First-principles data

At the r2SCAN+rVV10 level, monoclinic W₂TiO₈ (C2/c) shows a density of 7.03 g/cc, a ΔE vs. competing phases of 102 meV atom⁻¹ and an E_coh of 6.56 eV/atom. At the r²SCAN level, tetragonal ordered Zr₀.₇₅Ti₀.₂₅O₂ (I-42m) shows a density of 5.61 g/cc, a ΔE vs. competing phases of 22 meV atom⁻¹ and an E_coh of 7.32 eV/atom. At the r²SCAN level, cubic Al₃Ge (Pm-3m) shows a density of 3.86 g/cc, a ΔE vs. competing phases of 170 meV atom⁻¹, an E_coh of 3.49 eV/atom and a DOS at EF of 0.36 per eV per atom. In experiments on Zn2SiO4 (willemite, R-3), the density is 4 g/cm³. According to r²SCAN, Zn₂SiO₄-III (Pnma) has a density of 4.27 g/cc, a ΔE vs. competing phases of 14 meV atom⁻¹ and an E_coh of 4.96 eV/atom. According to r²SCAN, monoclinic FeSb₃O₇ (P2₁) has a density of 6.12 g/cc, a ΔE vs. competing phases of 107 meV atom⁻¹ and an E_coh of 4.34 eV/atom. According to r²SCAN, orthorhombic AlZr₄N₂ (Cmcm) has a density of 6.07 g/cc, an E_coh of 6.40 eV/atom and a DOS at EF of 0.46 per eV per atom. When MoCaO4 (powellite, I41/a) is measured, the density is 4.3 g/cm³. According to r²SCAN, scheelite-type MoCaO₄ (spin-unpolarized) has a density of 4.27 g/cc and an E_coh of 5.93 eV/atom. According to r2SCAN+rVV10, monoclinic Nb₂TiZnO₈ (C2/c) has a density of 5.40 g/cc, a ΔE vs. competing phases of 3 meV atom⁻¹ and an E_coh of 6.44 eV/atom.